First-principles data

| Compound | Space group | Functional | Remark | Result |
|---|---|---|---|---|
| Ge3Se8Sn | C2 | MACE-MPA-0 (machine-learned potential) | - | modulus of rigidity (Hill average) 9.77 GPa; modulus of elasticity (Hill average) 24.44 GPa; Hill-averaged Poisson ratio 0.251; polycrystalline P-wave velocity 2.561 km/s; polycrystalline shear wave velocity 1.476 km/s; θD from the mean sound velocity 157.2 K |
| Ca5In4Zn | P4/mmm | PET-OMat-S (machine-learned potential) | doubtful: it relaxed to a cell whose proportions differ from the given one's by over 8% | modulus of rigidity (Hill average) 17.82 GPa; modulus of elasticity (Hill average) 45.19 GPa; second-order elastic constant C11 50.19 GPa; second-order elastic constant C12 12.42 GPa; second-order elastic constant C13 33.54 GPa; second-order elastic constant C33 46.78 GPa |